Simulation summary

r2SCAN run on palladium aluminum germanide Pd4Al3Ge (R3) finished: D_calc = 8.25 g cm⁻³, energy relative to competing phases = 24 meV atom⁻¹, E_coh = 4.66 eV atom⁻¹, DOS at the Fermi level = 0.20 per eV per atom
r2SCAN run on magnesium mercury cadmium sulfide MgHgCd2S4 (I-42m) finished: D_calc = 4.85 g cm⁻³, energy relative to competing phases = 19 meV atom⁻¹, E_coh = 2.87 eV atom⁻¹
r2SCAN run on Ba5O11Ru2 (C2/c) finished: D_calc = 6.34 g cm⁻³, energy relative to competing phases = -27 meV atom⁻¹, E_coh = 5.27 eV atom⁻¹
r2SCAN run on β-gallium(III) selenide (Cc) finished: D_calc = 4.95 g cm⁻³, energy relative to competing phases = -21 meV atom⁻¹, E_coh = 3.36 eV atom⁻¹ [expt.: Ga2Se3 (phase not stated): cohesive energy = 3.37 eV per atom (heats of formation)]
r2SCAN run on Gd3RuO7 (Cmcm) finished: D_calc = 7.90 g cm⁻³, energy relative to competing phases = -9 meV atom⁻¹, E_coh = 6.44 eV atom⁻¹
r2SCAN run on spinel mercury chromium sulfide finished: D_calc = 5.27 g cm⁻³, energy relative to competing phases = -39 meV atom⁻¹, E_coh = 3.60 eV atom⁻¹ [expt.: density = 5.32 g/cm³ (spinel)]
r2SCAN run on intermetallic Pt8In (I4/mmm) finished: D_calc = 19.73 g cm⁻³, energy relative to competing phases = -1 meV atom⁻¹, E_coh = 5.48 eV atom⁻¹, DOS at the Fermi level = 1.05 per eV per atom
r2SCAN run on cobalt zinc silicide Co2ZnSi (P4/mmm) finished: D_calc = 8.06 g cm⁻³, energy relative to competing phases = -6 meV atom⁻¹, E_coh = 4.17 eV atom⁻¹, DOS at the Fermi level = 0.29 per eV per atom
r2SCAN+U run on GeMoO4 (I41md) finished: D_calc = 6.16 g cm⁻³, energy relative to competing phases = 32 meV atom⁻¹
r2SCAN run on indium gallium aluminum oxide InGa2AlO6 (C2/c) finished: D_calc = 5.69 g cm⁻³, energy relative to competing phases = 38 meV atom⁻¹, E_coh = 5.17 eV atom⁻¹
r2SCAN run on PS3Sc4 (Pm-3m) finished: D_calc = 3.55 g cm⁻³, energy relative to competing phases = 4 meV atom⁻¹, DOS at the Fermi level = 0.45 per eV per atom
r2SCAN run on intermetallic HfTa5Mo6 (Immm) finished: D_calc = 13.63 g cm⁻³, energy relative to competing phases = 36 meV atom⁻¹, E_coh = 6.81 eV atom⁻¹, DOS at the Fermi level = 0.84 per eV per atom
r2SCAN run on cesium chromium selenide Cs2CrSe3 (Cmcm) finished: D_calc = 4.49 g cm⁻³, energy relative to competing phases = 39 meV atom⁻¹, E_coh = 3.15 eV atom⁻¹, DOS at the Fermi level = 0.42 per eV per atom
r2SCAN run on intermetallic Cu13Ga2 (C2/m) finished: D_calc = 9.04 g cm⁻³, energy relative to competing phases = 5 meV atom⁻¹, E_coh = 3.81 eV atom⁻¹, DOS at the Fermi level = 0.279 per eV per atom
r2SCAN run on Ti3AlN (Pm-3m) finished: D_calc = 4.41 g cm⁻³, energy relative to competing phases = 54 meV atom⁻¹, E_coh = 5.52 eV atom⁻¹, DOS at the Fermi level = 0.78 per eV per atom
r2SCAN run on Sr2Ir3O8 (C2/m) finished: D_calc = 8.02 g cm⁻³, energy relative to competing phases = 28 meV atom⁻¹, E_coh = 5.28 eV atom⁻¹
r2SCAN+U run on V2OF8 (P2/c) finished: D_calc = 2.91 g cm⁻³, energy relative to competing phases = 11 meV atom⁻¹
r2SCAN run on intermetallic Pd3Au2Bi (P-3m1) finished: D_calc = 14.58 g cm⁻³, energy relative to competing phases = 20 meV atom⁻¹, E_coh = 3.74 eV atom⁻¹, DOS at the Fermi level = 0.40 per eV per atom
r2SCAN run on intermetallic NaInSn2 (P212121) finished: D_calc = 5.20 g cm⁻³, energy relative to competing phases = 3 meV atom⁻¹, E_coh = 2.69 eV atom⁻¹
r2SCAN run on intermetallic MnPt5 (Cmmm) finished: D_calc = 18.89 g cm⁻³, energy relative to competing phases = -4 meV atom⁻¹, E_coh = 5.63 eV atom⁻¹, DOS at the Fermi level = 0.77 per eV per atom
r2SCAN+U run on Ba4Nd4Cu4MnTi3O22 (P4mm) finished: D_calc = 6.68 g cm⁻³, energy relative to competing phases = 0 meV atom⁻¹
r2SCAN+rVV10 run on mercury zinc selenide HgZnSe2 (R3m) finished: D_calc = 6.89 g cm⁻³, energy relative to competing phases = 43 meV atom⁻¹, E_coh = 2.46 eV atom⁻¹
r2SCAN run on AlIS (Pca21) finished: D_calc = 3.16 g cm⁻³, energy relative to competing phases = -27 meV atom⁻¹, E_coh = 3.66 eV atom⁻¹
r2SCAN run on Mn2Pd4InSb (R-3m) finished: D_calc = 9.78 g cm⁻³, energy relative to competing phases = 22 meV atom⁻¹, E_coh = 3.99 eV atom⁻¹, DOS at the Fermi level = 0.37 per eV per atom
r2SCAN+U+rVV10 run on orthorhombic vanadium(III) phosphate (Cmcm) finished: D_calc = 3.81 g cm⁻³, energy relative to competing phases = -55 meV atom⁻¹
r2SCAN run on intermetallic YRhGa (Pnma) finished: D_calc = 7.69 g cm⁻³, energy relative to competing phases = -44 meV atom⁻¹, E_coh = 5.08 eV atom⁻¹, DOS at the Fermi level = 0.57 per eV per atom
r2SCAN run on SrNb2O4 (Pbcm) finished: D_calc = 5.97 g cm⁻³, energy relative to competing phases = -28 meV atom⁻¹, E_coh = 6.61 eV atom⁻¹
r2SCAN run on tantalum niobium oxide TaNbO4 (C2/m) finished: D_calc = 6.90 g cm⁻³, energy relative to competing phases = 58 meV atom⁻¹, E_coh = 7.11 eV atom⁻¹
r2SCAN run on Ag2BeGeSe4 (I-4) finished: D_calc = 5.53 g cm⁻³, energy relative to competing phases = 8 meV atom⁻¹, E_coh = 3.36 eV atom⁻¹
r2SCAN run on Sm3Co2Ge4 (C2/m) finished: D_calc = 8.04 g cm⁻³, energy relative to competing phases = 27 meV atom⁻¹, DOS at the Fermi level = 0.46 per eV per atom
r2SCAN run on hafnium cobalt copper germanide Hf2CoCuGe2 (Pmc21) finished: D_calc = 11.20 g cm⁻³, energy relative to competing phases = 15 meV atom⁻¹, E_coh = 5.43 eV atom⁻¹, DOS at the Fermi level = 0.23 per eV per atom
r2SCAN run on silver magnesium indium telluride AgMg2InTe4 (I-42m) finished: D_calc = 4.78 g cm⁻³, energy relative to competing phases = 8 meV atom⁻¹, E_coh = 2.93 eV atom⁻¹